First-principles data

Crystal; Space group; System; Functional; Remark; Substitution energy E_sub [eV]
PbNi3SnS2; R-3m; Cu_Pb, site fraction 1/4; rev-vdW-DF2; doubtful: it includes the strain energy of another functional's geometry; 1.27
CuPt-ordered In2AsSb; -; Si_Sb, site fraction 1/7; DFT-PBE; -; 1.02
MoNbS2Se2; P-6m2; Bi_Se, site fraction 1/8; PBE+D3(BJ); -; 1.11
CaIn2O4; I41/amd; La_Ca, site fraction 1/4; LAK; doubtful: it includes the strain energy of another functional's geometry; -0.16
Li3FeN2; C2/c; Cu_Li (next to 2 Fe, 4 Li and 4 N), site fraction 1/12; DFT-PBEsol; doubtful: it includes the strain energy of another functional's geometry; 1.87
AuInTe2; R3m; Pt_Au, site fraction 1/7; DFT-PBEsol; -; -0.03
damiaoite (PtIn2); -; Zn_In, site fraction 1/16; PET-OMAD-S (machine-learned potential); -; 0.46
ZrTi2N3; I4/mmm; W substituting for Ti, 1 in 10; PET-MAD-S 1.6 (machine-learned potential); -; 4.08
Si2GeN4; P21/m; C substituting for N (site 2 of 4), 1 in 16; MACE-MPA-0+D3(BJ) (machine-learned potential); -; 2.68
C15 NaPt2; Fd-3m; Sr substituting for Na, 1 in 8; revTPSS; doubtful: it includes the strain energy of another functional's geometry; -2.19
WMoSeTe3; P3m1; Br substituting for Se, 1 in 4; rev-vdW-DF2; -; 0.75
MgCl2; P42/mnm; Te_Cl, doped at 1 in 16, biaxially strained by -1% in the (001) plane; PET-OMat-S+D3(BJ) (machine-learned potential); -; 3.93
HfTa3C4; Pm-3m; B_C (next to 6 Ta), site fraction 1/16; PET-OMat-S (machine-learned potential); -; -0.12
In3GaTeSe3; P3m1; S_Te, site fraction 1/4; revPBE+D3(BJ); doubtful: it includes the strain energy of another functional's geometry; -0.98
S; P3121; Se substituting for S, 1 in 27; DFT-PBE; -; 0.10
GeSb2Se2Te2; R-3m; P substituting for Se, 1 in 8; DFT-PBEsol; -; 0.88